DFT results

Task: estimate the r2SCAN+D3(BJ) result for orthorhombic AlInAsSb (space group Pmm2) (remark: doubtful: it includes the strain energy of another functional's geometry).
Answer: ΔE_mix vs. P-4m2 In2AsSb and P-4m2 Al2AsSb 9.991 meV/atom